Simulation summary

When Ba3Ca3Mn2N8 [#19] is calculated with r2SCAN, the net magnetization is 0.087 T.
We ran r2SCAN on Fe4Pd15Te [P4/mmm] and found that its net magnetization is 0.71 T and its degree of spin polarisation at the Fermi energy is -57 %.
When Sc6AgGa3 [#11] is calculated with r2SCAN, the net magnetization is 0.081 T and the degree of spin polarisation at the Fermi energy is 18 %.
When Sc6FeGe2 [#189] is calculated with r2SCAN, the net magnetization is 0.063 T and the degree of spin polarisation at the Fermi energy is 60 %.